As2 Cs1 Li1 Mn2 in Pmmn / r²SCAN+rVV10 / formation energy from the elements -0.58 eV/atom
perovskite SrTaO2N in I4/mcm / hybrid DFT (HSE06) / magnetic moment 0.00 μB per atom